a-HfO2 slab with 6.7 surface OH per nm², reaction O-H* + HfCp(NMe2)3 → O-Hf(C5H5)(NMe2)2* + HNMe2 (HfCp(NMe2)3 = (cyclopentadienyl)tris(dimethylamido)hafnium) at a full inhibitor layer of 1,2,4-triazole (bound by triazole + OH* → C2H2N3* + H2O; 4.2 per nm²), 1.19 nm² periodic slab, gas held at 10 Pa
functional: transition-state theory on rev-vdW-DF2//r2SCAN+rVV10
remark: not checked against measurements; a surface atom is drawn up, over an unknown barrier; from a constrained structure, not a true saddle; one patch of a glass that a learned potential made; with estimated vibrations
log10 of the rate constant of the reaction from the adsorbed state in s⁻¹ (250 °C): -10.0